Simulation summary

With MACE-MPA-0 (machine-learned potential), we obtain for TaCo$_2$Al [P4/mmm, No. 123] (remark: doubtful: it relaxed to a cell whose proportions differ from the given one's by over 8%) a lowest zone-center optical phonon frequency (negative if imaginary) of 105.1 cm⁻¹.